- Na4I3Br in Cmcm: DFT-PBE net magnetic moment 0.0 μB/atom
- Lu3AuO in Pm-3m: DFT-r2SCAN shear modulus 70 GPa, Young's modulus 174 GPa
- IrAsP in P21/c, gap: HSE06, wavelength: 589, thickness: 500: r2SCAN with independent particles and HSE06's gap, at long wavelengths long-wave refractive index by independent particles 3.89, long-wave birefringence by independent particles 0.173
- Ni5Fe3Mn8 in No. 221: DFT-r2SCAN net magnetic moment 2.1 μB/atom
- AlNi2NaO6 in No. 12: DFT-PBEsol share of the other modes' expansion at 300 K that stiffening modes cancel, by PBEsol 0.0 %
- MoFe3Zn2O8 in No. 166: r2SCAN+U largest atomic moment 4.00 μB, magnetisation 0.90 T, lead of parallel spins over the best other order -80 meV per magnetic atom
- V4Ta4Ba11O31 in No. 166: DFT-r2SCAN net magnetic moment 0.0 μB/atom
- Bi11Cd6Mg9Pm in No. 160: DFT-r2SCAN density 7.14 g/cm³, energy above competing phases 33 meV/atom, states at Fermi level 0.13 per eV per atom
- MoAgO2F4 in No. 2: DFT-r2SCAN net magnetic moment 0.0 μB/atom
- CsMn2SbS in I4mm: r2SCAN+rVV10 volume 27 Å³/atom
- BeTiAs in No. 129: DFT-r2SCAN bulk modulus 123 GPa
- FeCoNaO3 in No. 9: DFT-r2SCAN volume 13 Å³/atom